{"formula": "m-HfO2", "case": "La substituting for Hf paired with Lu substituting for Hf, charge -1, spin 1/2, about C1 symmetry, nucleus: Hf with 7 O at 2.03 to 2.30 Å, 3.97 Å from the atom with the most spin", "xc": "DD-PBE0 on HSE06 geometries", "remark": "this charge is never the stable one; the isotropic part lacks core polarization", "isotropic hyperfine coupling constant of ¹⁷⁷Hf [MHz]": 6.60, "axial part (A∥ − A_iso)/2 of the ¹⁷⁷Hf hyperfine tensor [MHz]": 3.18}
{"formula": "atomic oxygen overlayer on the rhodium (100) surface", "case": "in-plane cell area 1.16 nm²", "xc": "optB88-vdW//rev-vdW-DF2", "remark": "the surface itself rearranges; may be far too high, as forms that rebuild the surface were set aside", "ΔEf per adsorbate at 13.8 nm^-2 vs. O2(g), mean [eV]": -1.57, "ΔEf per adsorbate at 16.3 nm^-2 vs. O2(g), mean [eV]": -1.41, "ΔEf per adsorbate at 17.2 nm^-2 vs. O2(g), mean [eV]": -1.29}